DFT results

When Hf9N10 in No. 2 is calculated with r²SCAN, the total magnetic moment per atom is 0.00 μB/atom. When Mn4NiBi2 in No. 140 is calculated with r²SCAN, the total magnetic moment per atom is 2.29 μB/atom. We ran r²SCAN on Co8Ge3As5 in No. 6 and found that its total magnetic moment per atom is 0.00 μB/atom. We ran r²SCAN on CaZr3N4 in No. 221 and found that its total magnetic moment per atom is 0.00 μB/atom. We ran HSE06+D3 on AuSbP2F12 in No. 64 and found that its total magnetic moment per atom is 0.00 μB/atom. We ran r2SCAN+rVV10 on MgCdBe2Te4 in No. 7 and found that its total magnetic moment per atom is 0.00 μB/atom. We ran r²SCAN on Cu2HgSiSeS3 in No. 8 and found that its total magnetic moment per atom is 0.00 μB/atom. We ran r²SCAN on MnFe3N4 in No. 160 and found that its total magnetic moment per atom is 0.00 μB/atom.